[SG4] cubic Mg2Si, under an applied pressure of 6 GPa: lowest q = 0 optical phonon frequency ν_opt (minus sign if imaginary) = 292.5 1/cm